With DFT-PBE, we obtain for niobium phosphide (I4_1md) (+0.75% (001) biaxial strain) a volume of 16.1 Å³/atom. With MACE-MPA-0 (machine-learned potential), we obtain for Ag4NaBr5 (C2/m) (+1.6% (001) biaxial strain) a volume of 25.9 Å³/atom.